DFT results

crystal; symmetry; functional; Im ε_inter at ħω = 3 eV; Im ε_inter at ħω = 5 eV
AlB2-type HfB2; P6/mmm; DFT (r2SCAN); 15; 8.1